low-density amorphous structure of InGaZnO4 at 4.75 grams per cubic centimetre, O atom (neighbours Ga at 1.86 Å (which has 4 O), Zn at 1.91 Å (3 O), Ga at 2.05 Å (5 O); 2.7 Å from the defect) at interstitial H (charge 0; as H on metal; nearest metals Zn at 1.6 Å, Ga at 3.5 Å, Ga at 4.1 Å, Ga at 4.2 Å and In at 4.4 Å) by r²SCAN (remark: a learned potential made the glass; this form is never the stable one in HSE06) => net s spin on the atom (in its PAW sphere) 0.006 electrons, net p spin on the atom (in its PAW sphere) 0.139 electrons